crystal & space group & theory & remark & result \\
\hline
Mn2TiTe4 & C2/m & r2SCAN & - & calculated E$_{gap}$ 0.00 eV \\
Np$_2$ClF$_6$ & #71 & r2SCAN+U & - & total magnetic moment per atom 0.78 μB/atom \\
TlLa$_2$NiO$_6$ & #14 & r2SCAN+U & - & modulus of the Ni atomic spin moment with SO coupling 1.07 Bohr magnetons; total spin mag. moment incl. SO coupling 1.00 μB per formula unit \\
Cs$_3$BAs$_2$ & #15 & r2SCAN+rVV10 & - & calculated derivative of the smallest direct gap with respect to ln V -0.42 eV; bulk modulus B 16.3 GPa \\
Y3NiIn3Sn2 & P-62m & r2SCAN & - & elastic constant C$_{11}$ 111 GPa; elastic constant C$_{12}$ 54.4 GPa; elastic constant C$_{13}$ 45.0 GPa; elastic constant C$_{33}$ 127 GPa; elastic constant C$_{44}$ 51.7 GPa \\
Nb$_5$PdAu$_4$ & #123 & r2SCAN & metallic, and in good metals electrons carry most of the heat & K/G 2.70; longitudinal acoustic velocity 4.69 km/s; transverse speed of sound 2.34 km/s; average speed of sound 2.62 km/s; Debye temperature 303 K; minimum lattice thermal conductivity 0.78 W m⁻¹ K⁻¹ \\
Hf$_2$Zr$_8$MnSb$_5$ & #97 & r2SCAN & - & Hf 5d partial density of states at the Fermi level per eV per Hf atom 0.92; Zr 4d partial density of states at the Fermi level per eV per Zr atom 0.83; Mn 3d partial density of states at the Fermi level per eV per Mn atom 0.74; Sb 5s partial density of states at the Fermi level per eV per Sb atom 0.013; Sb 5p partial density of states at the Fermi level per eV per Sb atom 0.10 \\
Li$_2$CeSbS$_4$ & #74 & r2SCAN & - & distance to the convex hull 57 meV atom⁻¹; atomisation energy per atom 4.07 eV/atom; mass density 3.86 g cm⁻³; E$_{form}$ (SOC) -1.377 eV/atom \\
Na3BaYb2BiSb2 & Amm2 & r2SCAN+rVV10 & - & Ba 5d partial density of states at the Fermi level per eV per Ba atom 0.008; Yb 5d partial density of states at the Fermi level per eV per Yb atom 0.005; Yb 4f partial density of states at the Fermi level per eV per Yb atom 1.14; Bi 6s partial density of states at the Fermi level per eV per Bi atom 0.00; Bi 6p partial density of states at the Fermi level per eV per Bi atom 0.003; Sb 5s partial density of states at the Fermi level per eV per Sb atom 0.00 \\
Sr$_2$Cu$_5$Zn$_5$ & #47 & r2SCAN & - & mean Sr Bader volume 18.2 Å³; mean Cu Bader volume 16.1 Å³; mean Zn Bader volume 17.3 Å³ \\
Sc6PdP2Se3 & C2/m & r2SCAN & - & real part of the dielectric function at 633 nm 3.7; imaginary part of the relative permittivity at 633 nm 5.8 \\
ordered In$_{0.75}$Al$_{0.25}$ & #123 & r2SCAN & - & L* value 97; colour parameter a* 0.00; CIELAB yellow-blue coordinate b* 0.00; CIELAB chroma 1 \\